{"formula": "LiTa6C6F2", "sg": "P-4m2, #115", "xc": "r²SCAN", "net magnetic moment μ [μB per atom]": 0.00}
{"formula": "ZnIn2SnO6", "sg": "Ibca", "xc": "r²SCAN", "net magnetic moment μ [μB per atom]": 0.00}